Simulation summary

formula, case, theory, result
"Si0.5Ge0.5(100)(2×1) with one H at each end of every dimer, after taking up 1.6 × 10¹⁴ HCl/cm²", "recoil ejection of Cl from the surface, outward normal impulse on an outermost chlorine atom bound to 1 surface silicon atom, recoil energy 4.934 eV, one trajectory in a 1.22 nm² simulation cell at 0 K", r²SCAN molecular dynamics, force pulling the Cl back (at 10.24 fs) 2.53 eV/Å; force pulling the Cl back (at 22.65 fs) 2.24 eV/Å; force pulling the Cl back (at 38.05 fs) 1.73 eV/Å; force pulling the Cl back (at 55.65 fs) 1.01 eV/Å; force pulling the Cl back (at 77.65 fs) 0.40 eV/Å
clean Si(100)-p(2×2) buckled-dimer surface after addition of 1.7 Cl atoms per nm², "recoil ejection of Cl from the surface, outward normal impulse on an outermost chlorine atom bound to 1 surface silicon atom, recoil energy 5.063 eV, one trajectory in a 1.18 nm² simulation cell at 0 K", r²SCAN molecular dynamics, force pulling the Cl back (at 10.15 fs) 2.61 eV/Å; force pulling the Cl back (at 22.47 fs) 2.31 eV/Å; force pulling the Cl back (at 37.7 fs) 1.78 eV/Å; force pulling the Cl back (at 57.33 fs) 0.96 eV/Å; force pulling the Cl back (at 80.94 fs) 0.46 eV/Å